Relaxed structures from a DFT study of RuH(PF3) adsorbed on Al/Ru-terminated RuAl(110)

They can include metastable forms and reference structures, such as a clean host or a free molecule. Learned potentials proposed many of the starting structures, and made any amorphous part.

A slab (Al32F3HPRu33), relaxed in rev-vdW-DF2 with the first 32 atoms held:
70
Lattice="10.3674 0 0 -3.4558 9.7744 0 0 0 25" pbc="T T F"
Ru 0.864 1.222 6
Al 3.456 1.222 6
Ru 6.048 1.222 6
Al 8.639 1.222 6
Al 0 3.665 6
Ru 2.592 3.665 6
Al 5.184 3.665 6
Ru 7.776 3.665 6
Ru -0.864 6.109 6
Al 1.728 6.109 6
Ru 4.32 6.109 6
Al 6.912 6.109 6
Al -1.728 8.553 6
Ru 0.864 8.553 6
Al 3.456 8.553 6
Ru 6.048 8.553 6
Al 0 0 8.116
Ru 2.592 0 8.116
Al 5.184 0 8.116
Ru 7.776 0 8.116
Ru -0.864 2.444 8.116
Al 1.728 2.444 8.116
Ru 4.32 2.444 8.116
Al 6.912 2.444 8.116
Al -1.728 4.887 8.116
Ru 0.864 4.887 8.116
Al 3.456 4.887 8.116
Ru 6.048 4.887 8.116
Ru -2.592 7.331 8.116
Al 0 7.331 8.116
Ru 2.592 7.331 8.116
Al 5.184 7.331 8.116
Ru 0.864 1.225 10.206
Al 3.461 1.224 10.208
Ru 6.051 1.216 10.22
Al 8.635 1.228 10.239
Al -0.006 3.663 10.212
Ru 2.587 3.668 10.207
Al 5.184 3.656 10.213
Ru 7.776 3.676 10.212
Ru -0.858 6.107 10.201
Al 1.73 6.116 10.2
Ru 4.323 6.1 10.2
Al 6.921 6.126 10.216
Al -1.739 8.54 10.23
Ru 0.855 8.553 10.22
Al 3.447 8.552 10.224
Ru 6.041 8.557 10.229
Ru 2.632 0.006 12.288
Al 5.205 0.014 12.345
Al 0.048 0.074 12.322
Al 1.712 2.44 12.337
Ru 4.284 2.457 12.303
Al 6.874 2.457 12.318
Ru 9.478 2.511 12.312
Al -1.698 4.927 12.336
Ru 0.901 4.881 12.28
Al 3.477 4.892 12.335
Ru 6.076 4.88 12.28
Al -0.057 7.311 12.339
Ru 2.514 7.323 12.301
Al 5.063 7.294 12.31
Ru 7.734 7.323 12.439
Ru 7.772 0.061 12.468
Ru 6.188 8.393 14.116
H 7.652 7.243 14.197
P 8.22 0.474 14.623
F 9.156 1.718 15.031
F 6.902 1.046 15.346
F 5.112 9.356 16.015

A slab (Al32F3HPRu33, net moment 1.4 μB), relaxed in rev-vdW-DF2 with the first 32 atoms held:
70
Lattice="10.3674 0 0 -3.4558 9.7744 0 0 0 25" pbc="T T F"
Ru 0.864 1.222 6
Al 3.456 1.222 6
Ru 6.048 1.222 6
Al 8.639 1.222 6
Al 0 3.665 6
Ru 2.592 3.665 6
Al 5.184 3.665 6
Ru 7.776 3.665 6
Ru -0.864 6.109 6
Al 1.728 6.109 6
Ru 4.32 6.109 6
Al 6.912 6.109 6
Al -1.728 8.553 6
Ru 0.864 8.553 6
Al 3.456 8.553 6
Ru 6.048 8.553 6
Al 0 0 8.116
Ru 2.592 0 8.116
Al 5.184 0 8.116
Ru 7.776 0 8.116
Ru -0.864 2.444 8.116
Al 1.728 2.444 8.116
Ru 4.32 2.444 8.116
Al 6.912 2.444 8.116
Al -1.728 4.887 8.116
Ru 0.864 4.887 8.116
Al 3.456 4.887 8.116
Ru 6.048 4.887 8.116
Ru -2.592 7.331 8.116
Al 0 7.331 8.116
Ru 2.592 7.331 8.116
Al 5.184 7.331 8.116
Ru 0.861 1.233 10.199
Al 3.452 1.208 10.205
Ru 6.039 1.227 10.223
Al 8.626 1.21 10.239
Al 0.01 3.679 10.206
Ru 2.602 3.658 10.2
Al 5.196 3.674 10.209
Ru 7.789 3.666 10.21
Ru -0.871 6.115 10.204
Al 1.719 6.096 10.201
Ru 4.308 6.107 10.196
Al 6.91 6.115 10.222
Ru 0.867 8.54 10.212
Al -1.734 8.552 10.23
Al 3.463 8.571 10.241
Ru 6.039 8.56 10.246
Ru 2.64 0.008 12.298
Al 5.199 0.002 12.321
Al 0.056 0.127 12.322
Al 1.726 2.446 12.329
Al 6.905 2.436 12.312
Ru -0.872 2.526 12.286
Ru 4.295 2.458 12.282
Al -1.713 4.936 12.343
Ru 0.89 4.881 12.3
Al 3.466 4.885 12.328
Ru 6.071 4.851 12.297
Al 5.061 7.238 12.315
Al -0.061 7.313 12.344
Ru 2.501 7.31 12.289
Ru 7.744 7.335 12.432
Ru 7.784 0.012 12.574
Ru 6.215 8.415 14.07
H 7.734 7.334 14.17
P 7.446 0.35 14.686
F 5.997 0.543 15.325
F 8.127 1.566 15.452
F 4.445 8.999 15.781

A slab (Al32F3HPRu33), relaxed in rev-vdW-DF2 with the first 32 atoms held:
70
Lattice="10.3674 0 0 -3.4558 9.7744 0 0 0 25" pbc="T T F"
Ru 0.864 1.222 6
Al 3.456 1.222 6
Ru 6.048 1.222 6
Al 8.639 1.222 6
Al 0 3.665 6
Ru 2.592 3.665 6
Al 5.184 3.665 6
Ru 7.776 3.665 6
Ru -0.864 6.109 6
Al 1.728 6.109 6
Ru 4.32 6.109 6
Al 6.912 6.109 6
Al -1.728 8.553 6
Ru 0.864 8.553 6
Al 3.456 8.553 6
Ru 6.048 8.553 6
Al 0 0 8.116
Ru 2.592 0 8.116
Al 5.184 0 8.116
Ru 7.776 0 8.116
Ru -0.864 2.444 8.116
Al 1.728 2.444 8.116
Ru 4.32 2.444 8.116
Al 6.912 2.444 8.116
Al -1.728 4.887 8.116
Ru 0.864 4.887 8.116
Al 3.456 4.887 8.116
Ru 6.048 4.887 8.116
Ru -2.592 7.331 8.116
Al 0 7.331 8.116
Ru 2.592 7.331 8.116
Al 5.184 7.331 8.116
Al 8.606 1.183 10.146
Al 3.444 1.227 10.209
Ru 6.033 1.224 10.205
Al -0.009 3.658 10.2
Al 5.181 3.668 10.214
Ru 7.789 3.658 10.242
Ru -0.853 6.097 10.237
Ru 4.334 6.111 10.207
Al 6.918 6.106 10.202
Al 1.757 6.151 10.155
Ru 6.053 8.542 10.207
Al -1.729 8.554 10.214
Ru 0.859 8.565 10.206
Al 3.456 8.556 10.229
Ru 0.841 1.236 10.261
Ru 2.57 3.675 10.256
Ru 7.814 0.047 12.311
Ru 9.447 2.346 12.332
Ru 4.354 2.416 12.304
Al 6.882 2.469 12.332
Ru 0.916 4.946 12.279
Al 3.503 4.88 12.341
Ru 6.051 4.925 12.303
Al -0.018 7.344 12.341
Ru 2.576 7.304 12.309
Ru 7.749 7.313 12.304
Al 5.148 7.368 12.35
Al -3.409 9.723 12.344
Ru -0.813 9.752 12.302
Al 1.804 2.399 12.416
Al -1.73 4.901 12.381
Al 1.782 9.751 12.354
Ru 0.099 3.495 14.1
H 1.05 2.504 14.972
P 9.14 3.06 15.821
F 7.613 3.482 15.778
F 8.922 1.558 16.253
F -0.889 3.662 17.243

A slab (Al32F3HPRu33), relaxed in rev-vdW-DF2 with the first 32 atoms held:
70
Lattice="10.3674 0 0 -3.4558 9.7744 0 0 0 25" pbc="T T F"
Ru 0.864 1.222 6
Al 3.456 1.222 6
Ru 6.048 1.222 6
Al 8.639 1.222 6
Al 0 3.665 6
Ru 2.592 3.665 6
Al 5.184 3.665 6
Ru 7.776 3.665 6
Ru -0.864 6.109 6
Al 1.728 6.109 6
Ru 4.32 6.109 6
Al 6.912 6.109 6
Al -1.728 8.553 6
Ru 0.864 8.553 6
Al 3.456 8.553 6
Ru 6.048 8.553 6
Al 0 0 8.116
Ru 2.592 0 8.116
Al 5.184 0 8.116
Ru 7.776 0 8.116
Ru -0.864 2.444 8.116
Al 1.728 2.444 8.116
Ru 4.32 2.444 8.116
Al 6.912 2.444 8.116
Al -1.728 4.887 8.116
Ru 0.864 4.887 8.116
Al 3.456 4.887 8.116
Ru 6.048 4.887 8.116
Ru -2.592 7.331 8.116
Al 0 7.331 8.116
Ru 2.592 7.331 8.116
Al 5.184 7.331 8.116
Ru 0.87 1.233 10.196
Al 3.459 1.218 10.197
Ru 6.048 1.221 10.195
Al 8.632 1.197 10.225
Al -0.001 3.674 10.221
Ru 2.596 3.662 10.208
Al 5.188 3.663 10.197
Ru 7.779 3.652 10.213
Ru -0.871 6.114 10.217
Al 1.719 6.106 10.221
Ru 4.311 6.099 10.195
Al 6.916 6.095 10.232
Ru 6.057 8.546 10.245
Al -1.713 8.553 10.232
Ru 0.877 8.554 10.213
Al 3.477 8.568 10.225
Ru 2.698 0.017 12.303
Al 5.259 0.034 12.319
Al 0.161 0.067 12.313
Al 6.905 2.36 12.32
Ru 9.481 2.444 12.289
Al 1.719 2.454 12.336
Ru 4.304 2.455 12.282
Ru 6.066 4.78 12.304
Al -1.723 4.888 12.343
Ru 0.867 4.884 12.315
Al 3.442 4.891 12.335
Al 5.174 7.155 12.311
Al 0.001 7.326 12.343
Ru 2.584 7.352 12.288
Ru -2.58 7.322 12.386
Ru 4.4 9.718 12.445
H 7.359 7.626 14.02
Ru 5.863 8.679 14.109
P 4.403 9.706 15.424
F 2.86 9.346 15.537
F 7.716 1.507 15.56
F 4.752 9.433 16.954

A slab (Al32F3HPRu33), relaxed in rev-vdW-DF2 with the first 32 atoms held:
70
Lattice="10.3674 0 0 -3.4558 9.7744 0 0 0 25" pbc="T T F"
Ru 0.864 1.222 6
Al 3.456 1.222 6
Ru 6.048 1.222 6
Al 8.639 1.222 6
Al 0 3.665 6
Ru 2.592 3.665 6
Al 5.184 3.665 6
Ru 7.776 3.665 6
Ru -0.864 6.109 6
Al 1.728 6.109 6
Ru 4.32 6.109 6
Al 6.912 6.109 6
Al -1.728 8.553 6
Ru 0.864 8.553 6
Al 3.456 8.553 6
Ru 6.048 8.553 6
Al 0 0 8.116
Ru 2.592 0 8.116
Al 5.184 0 8.116
Ru 7.776 0 8.116
Ru -0.864 2.444 8.116
Al 1.728 2.444 8.116
Ru 4.32 2.444 8.116
Al 6.912 2.444 8.116
Al -1.728 4.887 8.116
Ru 0.864 4.887 8.116
Al 3.456 4.887 8.116
Ru 6.048 4.887 8.116
Ru -2.592 7.331 8.116
Al 0 7.331 8.116
Ru 2.592 7.331 8.116
Al 5.184 7.331 8.116
Al 5.227 3.726 10.096
Al -1.778 8.481 10.132
Al 3.47 1.241 10.205
Al 8.644 1.215 10.218
Al 0.022 3.65 10.186
Ru 7.795 3.661 10.21
Ru -0.862 6.087 10.212
Al 1.72 6.111 10.218
Ru 4.31 6.126 10.21
Al 6.907 6.102 10.219
Ru 6.027 8.547 10.212
Al 3.433 8.568 10.186
Ru 0.903 1.19 10.277
Ru 6.018 1.254 10.287
Ru 2.632 3.648 10.287
Ru 0.821 8.578 10.278
Ru -0.807 2.478 12.293
Ru 4.504 2.704 12.31
Ru 0.803 4.847 12.299
Ru 6.001 4.821 12.312
Ru 7.76 7.308 12.305
Ru 2.606 7.395 12.293
Ru -0.969 9.624 12.267
Ru 4.303 9.703 12.298
Al 5.178 0.016 12.437
Al 1.746 2.442 12.437
Al 7.063 2.388 12.361
Al 8.582 4.891 12.357
Al 3.353 5.011 12.362
Al 0.023 7.255 12.377
Al 5.207 7.277 12.357
Al 6.833 9.77 12.376
Ru 3.584 1.397 13.955
H -1.006 9.572 13.976
P 4.429 2.566 15.656
F 5.996 2.71 15.854
F 4.063 4.094 15.866
F 4.086 2.073 17.123

A slab (Al32F3HPRu33), relaxed in rev-vdW-DF2 with the first 32 atoms held:
70
Lattice="10.3674 0 0 -3.4558 9.7744 0 0 0 25" pbc="T T F"
Ru 0.864 1.222 6
Al 3.456 1.222 6
Ru 6.048 1.222 6
Al 8.639 1.222 6
Al 0 3.665 6
Ru 2.592 3.665 6
Al 5.184 3.665 6
Ru 7.776 3.665 6
Ru -0.864 6.109 6
Al 1.728 6.109 6
Ru 4.32 6.109 6
Al 6.912 6.109 6
Al -1.728 8.553 6
Ru 0.864 8.553 6
Al 3.456 8.553 6
Ru 6.048 8.553 6
Al 0 0 8.116
Ru 2.592 0 8.116
Al 5.184 0 8.116
Ru 7.776 0 8.116
Ru -0.864 2.444 8.116
Al 1.728 2.444 8.116
Ru 4.32 2.444 8.116
Al 6.912 2.444 8.116
Al -1.728 4.887 8.116
Ru 0.864 4.887 8.116
Al 3.456 4.887 8.116
Ru 6.048 4.887 8.116
Ru -2.592 7.331 8.116
Al 0 7.331 8.116
Ru 2.592 7.331 8.116
Al 5.184 7.331 8.116
Ru 0.854 1.223 10.205
Al 3.444 1.21 10.205
Ru 6.032 1.228 10.211
Al 8.626 1.213 10.229
Al -0.01 3.671 10.2
Ru 2.581 3.659 10.222
Al 5.19 3.671 10.223
Ru 7.777 3.663 10.224
Ru -0.86 6.123 10.217
Al 1.723 6.099 10.213
Al 6.912 6.1 10.219
Ru 0.874 8.54 10.216
Ru 6.062 8.547 10.199
Al -1.724 8.566 10.203
Al 3.474 8.584 10.177
Ru 4.296 6.121 10.258
Ru 2.566 0.009 12.304
Al 10.325 0.014 12.347
Ru 4.354 2.338 12.289
Ru -0.831 2.449 12.287
Al 1.74 2.45 12.329
Al 3.58 4.732 12.318
Al -1.685 4.909 12.341
Al 5.227 7.314 12.31
Ru -2.568 7.376 12.287
Al -0.02 7.363 12.332
Al 1.714 9.723 12.347
Ru 4.291 9.728 12.313
Al 6.952 2.416 12.36
Ru 0.88 4.931 12.388
Ru 2.616 7.334 12.375
Ru 6.125 4.868 12.464
H 0.825 5.399 14.136
Ru 2.475 5.879 14.165
P 5.821 5.037 14.588
F 4.478 5.884 15.238
F 5.556 3.784 15.532
F 6.827 5.777 15.569
